DFT results

We ran r²SCAN shifted to the HSE06 gap on Ca3P4 (Fdd2) and found that its a-axis refractive index at 589 nm is 4.37, its refractive index n along [010] at λ = 589 nm is 3.50 and its n (E ∥ c, λ = 589 nm) is 4.09. We ran r²SCAN shifted to the HSE06 gap on Fe2Ag2Sr3O5S2 (I4/mmm) and found that its ordinary index n_o at 589 nm (E ⊥ c) is 2.64 and its n (E ∥ c, λ = 589 nm) is 2.63. When K4FeO4 (P-1) is calculated with r²SCAN+U shifted to the HSE06 gap, the 589 nm refractive index for polarization 38° off the c-axis is 1.71, the refractive index at 589 nm for light polarized at 35° to a is 1.92 and the real part of the refractive index at 589 nm with the electric field 55° off the b axis is 1.92. We ran r²SCAN shifted to the HSE06 gap on PuFrSbO6 (C2/m) and found that its refractive index at 589 nm for light polarized at 59° to a is 2.16, its refractive index n along [010] at λ = 589 nm is 2.19 and its 589 nm refractive index for polarization 23° off the c-axis is 2.34. When CdLiNaTe2 (P3m1) is calculated with r²SCAN+rVV10 shifted to the HSE06 gap, the ordinary index n_o at 589 nm (E ⊥ c) is 2.73 and the n (E ∥ c, λ = 589 nm) is 2.78. When YPSe4 (P21/c) is calculated with r²SCAN+rVV10 shifted to the HSE06 gap, the RI (589 nm, ⊥ bc plane) is 2.59, the refractive index n along [010] at λ = 589 nm is 2.75 and the n (E ∥ c, λ = 589 nm) is 2.84. When Pt2PdF9 (C2) is calculated with r²SCAN shifted to the HSE06 gap, the refractive index n along [010] at λ = 589 nm is 1.89, the 589 nm refractive index for polarization 39° off the c-axis is 2.58 and the refractive index at 589 nm for light polarized at 42° to a is 4.63. When MgBa2Ge2O7 (P-421m) is calculated with r²SCAN shifted to the HSE06 gap, the ordinary index n_o at 589 nm (E ⊥ c) is 1.72 and the n (E ∥ c, λ = 589 nm) is 1.76.